Calculated properties

crystal  symmetry  theory  remark  formation energy per atom [eV per atom]  experiment
LiBPbO4  I-4  DFT-PBE  -  -1.7  -
wurtzite SiGe  P63mc  DFT-PBEsol  -  0.0  -
Li2TaNbO6 (lithium tantalum niobium oxide)  P4mm  DFT-PBE  -  -2.6  -
intermetallic Nb4Co7Cu  P2/m  DFT-PBE  -  -0.1  -
InNbS2Se2  Pm  revTPSS  doubtful: it includes the strain energy of another functional's geometry  -0.6  -
antimony telluride  C2/c  PBE+D3(BJ)  -  0.0  Sb2Te3 (rhombohedral, R-3m): formation enthalpy -56.5 kJ/mol (298 K)
AlWCo4  F-43m  DFT-PBEsol  -  -0.1  -
In2Ga3N5 (indium gallium nitride)  R3m  SevenNet-l3i5 (machine-learned potential)  -  -0.2  -
ZrTa5C6 (zirconium tantalum carbide)  C2/m  LAK  doubtful: it includes the strain energy of another functional's geometry  -0.7  -
MnInO3  R3m  DFT-PBEsol  not the ground state  -1.7  -
WMoN2 (tungsten molybdenum nitride)  P63/mmc  DFT-PBE  doubtful: it includes the strain energy of another functional's geometry  -0.3  -
intermetallic Nb3Ta3Al2  R32  DFT (LDA)  doubtful: it includes the strain energy of another functional's geometry  -0.1  -